vdW-DF-C09 gives SrCaIr₂Si₂ (#99) a volume of 20.5 Å³ per atom.
HSE06 hybrid DFT predicts that Zr₃AgAu₅Al₃ (#44) has a volume of 18.0 Å³ per atom.
r²SCANh gives PbS2 (I4/mcm) a volume of 23.7 Å³ per atom.
MACE-MPA-0 (machine-learned potential) predicts that Sc6InN7 (Immm) has a volume of 11.7 Å³ per atom.
HSE06 hybrid DFT predicts that RbZn₂BO₃Cl₂ (#155) has a volume of 22.1 Å³ per atom.
rVV10 predicts that Zr2PtS4Se2 (C2/m) has a volume of 23.0 Å³ per atom.
optPBE-vdW gives ScNiAl (#189) a volume of 16.1 Å³ per atom.
HSE06 hybrid DFT gives PtRhSi (#216) a volume of 14.6 Å³ per atom.